Task: estimate the PBEsol result for tetragonal HfNi2Si2 (hafnium nickel silicide) [#139] (under uniaxial strain of -0.75% in the [100] direction).
Answer: mean density of states in a window of roughly ±0.2 eV centred on E_F 0.531 states/eV per atom, strain energy 0.420 meV atom⁻¹ and uniaxial stress (tension positive) -1.285 GPa

Q: What does mBEEF give for Ta2NbMo3 [R-3m]?
A: The mean density of states in a window of roughly ±0.2 eV centred on E_F is 0.705 states/eV per atom.

Q: What does PBEsol give for tetragonal Ti-Mo-Fe compound Ti6MoFe [#139] (under uniaxial strain of +2.25% in the [001] direction)?
A: The mean density of states in a window of roughly ±0.2 eV centred on E_F is 1.377 states/eV per atom, the strain energy is 2.782 meV atom⁻¹ and the uniaxial stress (tension positive) is 2.938 GPa.

Q: What does OFR2 give for tetragonal Ir2SnB2 (iridium tin boride) [#139]?
A: The mean density of states in a window of roughly ±0.2 eV centred on E_F is 0.297 states/eV per atom.

Task: estimate the PBEsol result for tetragonal Ni-Cu-Sn compound Ni5Cu2Sn [#139].
Answer: mean density of states in a window of roughly ±0.2 eV centred on E_F 0.953 states/eV per atom, shear modulus (VRH average) 73.78 GPa, Hill Young's modulus E_H 196.5 GPa, C11 273.9 GPa, C12 132.3 GPa and C13 177.7 GPa

Task: estimate the r²SCAN-L result for VSCl [C2/m] (remark: doubtful: the average over energy may be far from the value at the Fermi level itself, and can even change the other way).
Answer: mean density of states in a window of roughly ±0.2 eV centred on E_F 0.618 states/eV per atom

Task: estimate the AM05 result for monoclinic NiTa2Ge2 (nickel tantalum germanide) [#12].
Answer: mean density of states in a window of roughly ±0.2 eV centred on E_F 0.255 states/eV per atom

Task: estimate the r²SCAN result for tetragonal V5MnSi2 (vanadium manganese silicide) [#115].
Answer: mean density of states in a window of roughly ±0.2 eV centred on E_F 0.601 states/eV per atom